Computed values

* Ru(101̄1) with one top-layer Ru atom replaced by Sb: RPBE on rescaled rev-vdW-DF2 geometries (remark: the same calculation in rev-vdW-DF2 missed its lab check on pure metals) substitution energy E_sub with SbH₃ gas minus 3/2 H₂ as the Sb reservoir and solid Ru as the Ru reservoir -2.88 eV, segregation energy E_seg with respect to the same type of site at a depth of 4.4 Å (negative if this site is favoured) -2.78 eV
* Cu (space group Fm3̄m, No. 225), cleavage fracture on a (111) plane decorated with S_Cu substitutional defects, 6.03 S atoms/nm² (1 per 3 primitive surface cells), charge-neutral supercell, cleaved between atomic layers 2.06 Å apart: RPBE on rescaled r2SCAN geometries (remark: not checked against measurements) change in rigid work of separation per S atom relative to the pure crystal -1.18 eV, σ_max of the rigid traction–separation curve (estimated at the r²SCAN peak position) 9.88 GPa, relative change in maximum cleavage stress with respect to the pristine crystal, estimated at the separation where the r²SCAN traction peaks -42.9 %
* zinc-blende-type GaN alloyed with Mg and Ge at cation fractions of 8.33% and 8.33%, respectively, cell and ions relaxed to zero stress, single Ga₄₀Mg₄Ge₄N₄₈ SQS cell: HSE06 on r2SCAN+rVV10 geometries (remark: this method missed its lab check) theoretical E_g (counting any defect levels) 2.77 eV
* B2H6 adsorbed on fluorinated anatase TiO2(101), with 5.2 terminal F and 5.2 bridging F per nm², coverage 0.86 per nm², intact: rev-vdW-DF2//r2SCAN+rVV10 (remark: not checked against measurements) electronic adsorption energy ΔE_ads, exothermic negative -0.20 eV
* cubic Y₂O₃ (space group Ia3̄, No. 206), (Vac_Y + Vac_O) complex, charge -2, spin 1/2, on the Y site with 6 O at a mean 2.28 Å, about C1 symmetry, nucleus: O with 4 Y at 2.22 to 2.34 Å, 4.29 Å from the atom with the most spin: HSE ¹⁷O A_iso -10.8 MHz, axial component of the ¹⁷O hyperfine tensor, (A∥ − A_iso)/2 -2.46 MHz, ∫(ρ↑ − ρ↓) dV over the atom's Voronoi cell 0.047 electrons, net s-electron spin within the atom's projector augmented-wave sphere 0.001 electrons, p-orbital spin population in the atom's PAW sphere 0.011 electrons
* tellurantimony (Sb₂Te₃), Sc_Sb defect, Δμ_i = 0 for all elements, relative to the elemental phases: rev-vdW-DF2 with HSE06 band edges (remark: an unsure finite-size correction; not checked against measurements) defect formation energy E^f for a mid-gap Fermi level -2.69 eV, thermodynamically stable charge state at E_F = E_VBM + E_g/2 0.00 e
* bare Rh(111) surface, F atom (bonded to 2 Rh of the surface) of reacted ClF3 (split into Cl (on Rh) and 3 × F (on Rh)), at a coverage of 1.01/nm²: PBEsol ΔSCF on r2SCAN+rVV10 geometries (remark: not checked against measurements; other products may be lower) ΔE_B(F 1s) + Φ(adsorbate-free surface), relative to the average over 3 F bonded to Cl in gaseous ClF₃ -5.27 eV
* α-cristobalite SiO₂(101) surface with 4.9 single silanol groups per nm², band of the bend of OH bonded to Hf and Si (mixed with the Si-O stretch of OH bonded to Si; bend of OH bonded to Si; 2 modes per cell) at the reacting site before the step Hf-O-H* + Zr(NMe2)4 → Hf-O-Zr(NMe2)3* + HNMe2 (earlier: HfCl4 binds at O-H and loses Cl as HCl, then H2O replaces the grafted group's Cl with OH, releasing HCl (three times)), cell area 1.6 nm²: r2SCAN+rVV10 (remark: not checked against measurements) integrated IR absorption intensity per cell, polarised along the surface normal 16 km/mol
* TiAlN₂ (space group I4₁/amd, No. 141), vacancy-mediated In diffusion, alloy with ordered site occupancy, diffusing atom at a N lattice site, forming a pair with a missing N atom: r²SCAN (remark: not checked against measurements) binding energy of the solute–vacancy pair (positive values mean binding) 1.85 eV
* zinc-blende ZnSe, Bi_Se defect, optimal growth conditions for doping, Bi at 0 eV and Se at -1.7 eV on a chemical-potential scale where the pure elements are 0: r2SCAN with HSE06 band edges (remark: an unsure finite-size correction; not checked against measurements) ΔE_f(q = +3) with the Fermi energy at the VBM 1.06 eV
* antipolar orthorhombic (Pbca) ZrO2 with Mg on 3.12% of the cation sites, compensating vacancies on 1.56% of the O sites and uncompensated vacancies on 3.12% of the O sites, stress-free, one quasi-random Zr31MgO61 cell: GGA-PBEsol (remark: not checked against measurements) total energy relative to the ferroelectric orthorhombic phase (Pca21) -9.0 meV per formula unit
* amorphous In-Ga-Zn oxide (In:Ga:Zn = 3:1:1), O atom (bonded to 2 In and 2 Zn at 1.96 to 2.21 Å), defect-free, quenched sample 5: r²SCAN (remark: such values missed their lab check; a learned potential made the glass) ¹⁷O quadrupole coupling constant (C_Q) 1.83 MHz, asymmetry parameter η of the electric field gradient tensor 0.23
* 4H-SiC, Rhᵢ defect, 4H polytype, charge +2, spin 1/2, about Cs symmetry, nucleus: Rh with 6 C at 2.16 to 2.32 Å and 5 Si at 2.16 to 2.63 Å, part of the defect and with the most spin: r2SCAN on HSE06 geometries (remark: transition-metal guests' couplings missed their lab check; the orbital term is left out, and may be large) ¹⁰³Rh isotropic hyperfine coupling constant A_iso 48.5 MHz, anisotropic ¹⁰³Rh hyperfine constant b (A∥ = a + 2b) -16.4 MHz
* amorphous In-Ga-O with In:Ga = 1:5, O atom (bonded to 1 In and 2 Ga; 3.33 Å from the defect) at an O vacancy (charge 0; the missing O was bonded to 1 In and 2 Ga; nearest metals Ga at 1.4 Å, In at 1.7 Å, Ga at 2.6 Å, Ga at 3.5 Å and Ga at 3.5 Å): r²SCAN (remark: not checked against measurements; a learned potential made the glass; includes a lasting rearrangement of the glass; with the core hole its sign may differ) O 1s binding energy shift without final-state effects, relative to the O average in the defect-free film -0.15 eV, initial-state O 1s core-level binding energy shift relative to the same atom in the defect-free structure 0.03 eV
* chlorinated α-Al₂O₃(0001) with 5.1 on-top Cl and 5.1 bridging OH per nm², reaction O-H* + SiH(NMe2)3 → O-SiH(NMe2)2* + HNMe2 (first ligand exchange), 1.37 nm² surface cell: rev-vdW-DF2//r2SCAN+rVV10 (remark: not checked against measurements) adsorption energy prior to reaction, negative for binding -0.40 eV, reaction energy ΔE, separated reactants → separated products 1.07 eV, E(separated products, best site found) − E(separated reactants) -0.03 eV, energy change from separated reactants to products still adsorbed on the surface 0.68 eV, ΔE_des of the gaseous product 0.39 eV
* a free-standing (010) film of 6 cation layers cut from polar orthorhombic (Pca21) HfO2, polar axis c, 2×1 cell, bare, doped with 2 Gd for Hf and 1 O vacancy per 53 Å² cell, dopants in the second cation layer at the face with the higher vacuum level before doping: r2SCAN+rVV10 (remark: this method missed its lab check; includes the doped film's leaving its phase with the dopants in the middle) segregation energy E_seg relative to the centre of the film (negative if favourable) 0.116 eV per Gd
* AlN with dual cation substitution by Li (4.17%) and P (4.17%) in the layered-hexagonal (h-BN-type) phase, layers held planar, cell and ions relaxed to zero stress, single Al₄₄Li₂P₂N₄₈ SQS cell: r²SCAN (remark: not checked against measurements) lattice constant a 3.286 Å, lattice constant c 4.136 Å
* bare, unpassivated (111) Cu₂O, Cl atom (in Cl4Si2; bonded to Si, and to Cu of the surface) of reacted Si2Cl6 (split into Cl4Si2 (on Cu and O) and 2 × Cl (on Cu)), at a coverage of 0.81/nm²: PBEsol ΔSCF on r2SCAN+rVV10 geometries (remark: its lab check passed, but had no case like this; another termination may be more stable; the surface is metastable, as it has a lower form; other products may be lower) BE(Cl 2p3/2) relative to E_vac of the surface prior to adsorption (single-line experimental calibration) 205.11 eV
* amorphous In-Ga-Zn-O (In:Ga:Zn = 2:1:3), In atom (neighbours O at 2.09, 2.12, 2.17 and 2.19 Å; H at 1.80 Å; nearest metal In at 3.29 Å; 1.8 Å from the defect) at an O vacancy holding one H (charge -1; as H on metal; the missing O was bonded to 3 In and 1 Zn; nearest metals In at 2.0 Å, Zn at 2.4 Å, In at 2.4 Å, In at 2.5 Å and Zn at 2.9 Å): r²SCAN (remark: such values missed their lab check, which had only other elements; a learned potential made the glass; metals trap two of the electrons, and in HSE06 such forms are almost never as stable as charge +1; includes a lasting rearrangement of the glass) QCC C_Q for In-115 -324 MHz, asymmetry parameter η of the electric field gradient tensor 0.63
* H_i near the SiO₂/Si(001) interface in model 2, bonded to 2 Si (charge +1) or 1 Si (charge -1), 0.1 Å into Si from interface 1: r²SCAN (remark: one site in one model; a metastable level in HSE06; includes a wider rearrangement of the stack; its rebonding leaves an atom further out short of a bond; the same calculation in HSE06 missed its lab check) (0/-1) charge transition level above the Si VBM 0.44 eV
* reaction MoH2(EtCp)2* → MoH(EtCp)2* + H* on Mo(110) precovered with 1.7 (EtCp) per nm², surface cell area 1.75 nm²: harmonic transition-state theory on optB88-vdW//rev-vdW-DF2 (remark: the same calculation in rev-vdW-DF2 missed its lab check on clean surfaces' barriers; may be too fast, as any rise to the separated fragments isn't counted) log10 γ (reaction probability per gas-phase collision with the surface, no blocking by the layer, 300 °C) 0.0
* the gas-phase protolysis TaHI4 + H2 → TaH2I3 + HI: transition-state theory with Eckart tunneling on CCSD(T)//ωB97X-D3(BJ) (remark: the same calculation in ωB97M-V missed its lab check on rates; its basis overbinds saddles with such heavy atoms, so the barrier is probably too low) log₁₀ of the rate coefficient in cm³ molecule⁻¹ s⁻¹ at 100 °C in the high-pressure limit -29.0, log₁₀ of the rate coefficient in cm³ molecule⁻¹ s⁻¹ at 200 °C in the high-pressure limit -25.2, log₁₀ of the rate coefficient in cm³ molecule⁻¹ s⁻¹ at 300 °C in the high-pressure limit -22.8, log₁₀ of the rate coefficient in cm³ molecule⁻¹ s⁻¹ at 400 °C in the high-pressure limit -21.1
* hafnon (HfSiO₄), (Ti_Hf + N_O) complex, charge 0, spin 1/2, about Cs symmetry, nucleus: N with 1 Si at 1.73 Å, 1 Ti at 2.06 Å and 1 Hf at 2.31 Å, part of the defect and with the most spin: HSE ¹⁴N principal hyperfine coupling constant (smallest in magnitude) -11.5 MHz, ¹⁴N A-tensor eigenvalue of intermediate magnitude -13.2 MHz, ¹⁴N HFC tensor principal value of greatest magnitude 103 MHz, core spin-polarisation contribution to the ¹⁴N Fermi contact term -39.4 MHz
* β-Si3N4(0001) with 6.0 NH2 and 6.0 NH per nm², etch step (*N)2(*NH)Si(OCH3) + HF(g) + H2O(g) → (*N)2(*NH)SiF + CH3OH(g) + H2O(g) (HF replacing OCH3, with H2O as the proton's relay), 1.50 nm² cell: r2SCAN+rVV10 (remark: this method missed its lab check on barriers; a lower path may exist; a proton is already shared or passed in the adsorbed state) activation barrier relative to the adsorbed reactants 1.76 eV